DFT results

Formula & Symmetry & Case & Functional & Remark & Result \\
\hline
monoclinic WMo$_{2}$S$_{2}$Se$_{4}$ & #8 & uniaxial strain ε = -1.2% along [010] & r2SCAN+D3(BJ) & - & maximum first-shell bond length around selenium 2.540 Å; average Poisson strain 0.264 % \\
triclinic GaPSSe$_{3}$ & #1 & (001)-plane biaxial strain: +1.5% & DFT-r2SCAN & - & maximum first-shell bond length around selenium 2.430 Å; strain perpendicular to the (001) plane -1.569 % \\
monoclinic TeSe$_{2}$ & #5 & uniaxial strain ε = +0.8% along [010] & HSE06+D3 & - & maximum first-shell bond length around selenium 2.560 Å \\
monoclinic InSbSeTe$_{2}$ & #12 & uniaxial strain ε = +1% along [010] & rVV10 & - & maximum first-shell bond length around selenium 3.279 Å; average Poisson strain -0.375 % \\
Cd5Hg2S6Se & Imm2 & +1% uniaxial strain along [100] & DFT-HSE06 & - & maximum first-shell bond length around selenium 2.654 Å; average Poisson strain -0.356 % \\
ZrSn2S4Se2 & Cm & -0.75% biaxial strain in the (010) plane & r2SCAN+D3(BJ) & - & maximum first-shell bond length around selenium 2.793 Å; strain perpendicular to the (010) plane 0.246 % \\
monoclinic Cu$_{2}$Al$_{2}$SeS$_{3}$ & #5 & uniaxial strain ε = +2% along [010] & DFT-HSE06 & - & maximum first-shell bond length around selenium 2.462 Å; average Poisson strain -0.711 % \\
monoclinic Se & #12 & under an applied pressure of 2 GPa & rVV10 & - & maximum first-shell bond length around selenium 2.376 Å; ΔV/V$_{0}$ -9.182 % \\
triclinic BeInAlTeSe$_{3}$ & #1 & - & DFT-r2SCAN & - & maximum first-shell bond length around selenium 2.625 Å \\
monoclinic Li$_{2}$HgSnSeTe$_{3}$ & #8 & uniaxial strain ε = +1.6% along [010] & DFT-HSE06 & - & maximum first-shell bond length around selenium 2.762 Å; average Poisson strain -0.508 % \\
triclinic ZnIn$_{2}$S$_{2}$Se$_{2}$ & #1 & under an applied pressure of 8 GPa & DFT-HSE06 & - & maximum first-shell bond length around selenium 2.541 Å; ΔV/V$_{0}$ -14.90 % \\
monoclinic Sn$_{3}$S$_{4}$Se$_{2}$ & #12 & uniaxial strain ε = -1.5% along [010] & r2SCAN+D3(BJ) & - & maximum first-shell bond length around selenium 2.705 Å; average Poisson strain 0.419 % \\
monoclinic InGa$_{5}$Se$_{5}$S & #8 & under an applied pressure of 3 GPa & r2SCAN+D3(BJ) & - & maximum first-shell bond length around selenium 2.608 Å; ΔV/V$_{0}$ -7.534 % \\
monoclinic Pb$_{6}$SSe$_{5}$ & #12 & (100)-plane biaxial strain: -0.5% & DFT-HSE06 & - & maximum first-shell bond length around selenium 3.120 Å; strain perpendicular to the (100) plane 0.496 % \\
monoclinic Zn$_{2}$SnTe$_{2}$Se$_{2}$ & #3 & under an applied pressure of 2 GPa & DFT-r2SCAN & - & maximum first-shell bond length around selenium 2.572 Å; ΔV/V$_{0}$ -4.622 % \\
orthorhombic YBi$_{3}$O$_{4}$Se$_{2}$ & #38 & (001)-plane biaxial strain: -0.5% & DFT-r2SCAN & - & maximum first-shell bond length around selenium 3.852 Å; strain perpendicular to the (001) plane 0.328 % \\
Cd2Mg2S3Se & Pmm2 & at 2 GPa & DFT-r2SCAN & - & maximum first-shell bond length around selenium 2.608 Å; ΔV/V$_{0}$ -3.198 % \\
monoclinic NiPSe$_{3}$ & #12 & (001)-plane biaxial strain: +3.6% & r2SCAN+rVV10 & not the ground state & maximum first-shell bond length around selenium 2.236 Å; strain perpendicular to the (001) plane -1.629 % \\
monoclinic AgGaSe$_{2}$O$_{8}$ & #12 & (001)-plane biaxial strain: -3% & DFT-r2SCAN & - & maximum first-shell bond length around selenium 1.660 Å; strain perpendicular to the (001) plane 2.492 % \\
monoclinic Ag$_{2}$InGaSe$_{2}$Te$_{2}$ & #5 & (001)-plane biaxial strain: +2% & DFT-HSE06 & - & maximum first-shell bond length around selenium 2.795 Å; strain perpendicular to the (001) plane -1.593 % \\
Cs2KCo3Se6 & C2/m & +1.2% biaxial strain in the (100) plane & DFT-HSE06 & - & maximum first-shell bond length around selenium 2.498 Å; strain perpendicular to the (100) plane -1.015 % \\
Y4AsP2Se & P2/m & -0.75% biaxial strain in the (001) plane & DFT-r2SCAN & - & maximum first-shell bond length around selenium 2.928 Å; strain perpendicular to the (001) plane 0.547 % \\
orthorhombic SnGeSSe & #59 & under an applied pressure of 1.5 GPa & DFT-PBEsol & - & maximum first-shell bond length around selenium 2.886 Å; ΔV/V$_{0}$ -2.277 % \\
monoclinic Hf$_{2}$SnPtSe$_{8}$ & #10 & uniaxial strain ε = -1.2% along [100] & r2SCAN+D3(BJ) & - & maximum first-shell bond length around selenium 2.699 Å; average Poisson strain 0.463 % \\